DFT results

compound & case & functional & remark & result \\
\hline
(2×1)-reconstructed Si(100) surface with each dimer atom capped by a single F & etch step (*Si)2(*SiF)SiF + HF(g) → (*Si)2SiF2 + *SiHF (HF breaking the Si-Si dimer bond; doped with P; P in place of a subsurface Si, two bonds from the site), periodic slab with a lateral area of 1.18 nm² & HSE06-D3(BJ)//r²SCAN+rVV10 & a state is metallic, and so sensitive to the k-mesh; for very heavy doping, and the dopant's effect is uncertain by about 0.1 eV; its electronic state is in doubt; its k-points omit Γ, so the gap may be too wide & calculated thin-slab band gap including surface states with the products adsorbed 0.00 eV \\
amorphous SiO2 terminated with free OH groups at 1.4 per nm² & etch step (*O)3Si(OH) + H2O(g) → (*O)2Si(OH)2 + *OH (H2O breaking the Si-O back bond), Si site with initial Si-O bond lengths of 1.62, 1.64, 1.64 and 1.66 Å, cleavage of the 1.66 Å bond, 1.45 nm² surface cell & HSE06-D3(BJ)//r²SCAN+rVV10 & one patch of a glass that a learned potential made; one site of one small amorphous model; the surface is metastable, as it has a lower form & calculated thin-slab energy gap before the reaction step, taking surface states into account 6.90 eV; energy of the highest occupied state of the initial slab, referenced to vacuum -8.95 eV; slab LUMO energy vs. vacuum before the reaction step -2.05 eV \\